First-principles data

La2CrFeB8 (#38) was studied in DFT-r2SCAN, where its density of states within about 0.4 eV of the Fermi level equals 0.202 states/eV per atom, its spin polarisation near the Fermi level equals 29.21 % and its largest spin moment on one atom equals 2.096 μB.
Ba2Pd6CuP (#166) was studied in PET-OMat-S (machine-learned potential), where its bulk modulus equals 81 GPa.